Computed values

At the DFT (PBEsol) level, Y2AlIr3 in R-3m shows a density of states within about 0.4 eV of the Fermi energy of 0.598 states/eV per atom.